Computed values

r2SCAN meta-GGA run on YFeSi (Pnma) finished: G = 55 GPa, Young's modulus = 138 GPa